Calculated properties

PET-MAD-S 1.6 (machine-learned potential) run on zinc-blende InSb in F-43m finished: polycrystalline longitudinal sound velocity = 3.605 km s⁻¹, vt (polycrystal) = 1.951 km s⁻¹, Debye temperature derived from elastic moduli = 198.2 K [measured: longitudinal speed of sound 3.4 km/s, transverse speed of sound 1.91 km/s (293 K), Debye temperature 200 K (zincblende, from elastic constants)]
MACE-MPA-0 (machine-learned potential) run on YAlScGaN4 in Cm finished: ω_max(Γ) of the simulation cell = 664.4 cm-1, ΔE_mix vs. Cm Y2ScGaN4 and Cm Al2ScGaN4 = 40.83 meV/atom
DFT (PBEsol) run on alpha′-CoFe(110) surface, 9.9 Å film finished: total magnetic moment per atom = 2.22 μB/atom
r2SCAN meta-GGA run on SrAlGe(11-20) surface in P-6m2, hexagonal, 6.5 Å film finished: N(E) within ~0.2 eV of EF = 0.349 states/eV per atom